Crystal; Space group; System; Theory; Remark; Surface energy [J/m²]
Sm3NbO7 (samarium niobium oxide); Cmcm, #63; (110) face; r2SCAN meta-GGA; -; 1.1
(01-12) Hf2N2S surface; P-3m1, #164; -; r²SCAN+rVV10; -; 1.5
Sc3Se2S2; C2/m; (001) surface; DFT (PBEsol); -; 0.5
Sr3Au4Ga4 intermetallic; Immm, #71; (114) face; r2SCAN meta-GGA; -; 0.7
Mn3Co intermetallic; Cmcm, #63; (221) face; r2SCAN meta-GGA; -; 2.0
CaMgO2 (calcium magnesium oxide); Pnma, #62; (102) face; r2SCAN meta-GGA; -; 1.2
LiBiS2 (lithium bismuth sulfide); R-3m, #166; (0001) face; r2SCAN meta-GGA; -; 0.3
Ce2Co15Ga2 intermetallic; R-3m, #166; (0001) face; r2SCAN meta-GGA; -; 1.9
HfSnO3 (hafnium tin oxide); Amm2, #38; (011) face; r²SCAN+rVV10; may be polar; 2.1
TbMgGa intermetallic; P-62m, #189; (11-21) face; r²SCAN+rVV10; -; 1.4
Rh16Pt7Cu intermetallic; Cm, #8; (010) face; r2SCAN meta-GGA; -; 2.4
(331) half-Heusler MgNiBi surface; -; no spin; r2SCAN meta-GGA; -; 0.9